Simulation summary

[the study of doping limits (r2SCAN, against HSE06's band edges)] Zn3SeS2 (Imm2): p-type doping limit above the VBM = -0.39 eV, n-type dopability limit below the conduction-band minimum (CBM) = 0.03 eV
[the study of doping limits (r2SCAN, against HSE06's band edges)] ilmenite NaBiO3: p-type doping limit above the VBM = 2.01 eV, n-type dopability limit below the conduction-band minimum (CBM) = -1.50 eV
[the study of doping limits (r2SCAN+rVV10, against HSE06's band edges)] SiSe (Cmc21): p-type doping limit above the VBM = -1.34 eV
[the study of doping limits (r2SCAN, against HSE06's band edges)] Mg4Cd4Se3S5 (P-4m2): p-type doping limit above the VBM = -0.21 eV, n-type dopability limit below the conduction-band minimum (CBM) = -0.46 eV, larger of the n-type and p-type doping limits = -0.21 eV
[the study of doping limits (r2SCAN, against HSE06's band edges)] LaCuSe2 (P21/c): p-type doping limit above the VBM = 0.02 eV, n-type dopability limit below the conduction-band minimum (CBM) = 0.96 eV
[the study of doping limits (r2SCAN+rVV10, against HSE06's band edges)] Ga2TeSe (R3m): p-type doping limit above the VBM = -0.87 eV
[the study of doping limits (r2SCAN+rVV10, against HSE06's band edges)] ZnGaON (R3m): p-type doping limit above the VBM = 1.78 eV, n-type dopability limit below the conduction-band minimum (CBM) = -0.52 eV, minimum of the electron and hole doping limits = -0.52 eV
[the study of doping limits (r2SCAN+rVV10, against HSE06's band edges)] Cd8TeS15 (R3): p-type doping limit above the VBM = -0.08 eV, n-type dopability limit below the conduction-band minimum (CBM) = 1.27 eV